Computed values

formula & space group & system & functional & shortest C-Mo distance [Å] \\
\hline
Mo & #229 & interstitial C paired with Ni substituting for Mo, 108-site cell, d$_{pair}$ = 1.83 Å, 4 host neighbors in common, CN(C–Mo) = 5 & r2SCAN & 2.06 \\